Simulation summary

HfNbC2 (R-3m), Zr substituting for Nb, 1 in 7 by PET-OMAD-S (machine-learned potential) → ΔE_sub -0.57 eV